First-principles data

Within PET-MAD-S 1.6 (machine-learned potential), orthorhombic ordered Hf0.75Zr0.25O2 (Pmm2, orthorhombic) ([001] axis strained by +1%, remaining dimensions unchanged) is found to have an energy relative to the unstrained cell of 1.136 meV/atom and a uniaxial stress, positive in tension of 3.115 GPa. trigonal LaGd3O6 (P3m1, trigonal) was studied in GGA-PBE (remark: doubtful), where its mean electron mass equals 7.59 m_e. Li2MgZrO4 (I-4m2) was studied in r²SCAN, where its volume equals 9.9 Å³/atom. Within DFT-LDA, tetragonal Cd3Cu3P4 (P-42m, tetragonal) (pressurized to 2 GPa) is found to have a volume of 17.8 Å³/atom. ScTaO4 (P-4m2) was studied in GGA-PBE, where its volume equals 10.8 Å³/atom. monoclinic Sn5SbAs6 (Cm, monoclinic) (ε_biax = +1% in the (100) plane, all other strains zero) was studied in PET-OMAD-S (machine-learned potential), where its energy relative to the unstrained cell equals 1.627 meV/atom and its mean in-plane stress, positive in tension equals 1.042 GPa. rhombohedral RuCoSi4 (R-3m, rhombohedral) was studied in GGA-PBEsol, where its density of states within about 0.2 eV of the Fermi level equals 0.356 states/eV per atom. Within GGA-PBE, trigonal BeCdZnS3 (P3m1, trigonal) is found to have an elastic Debye temperature of 328.1 K.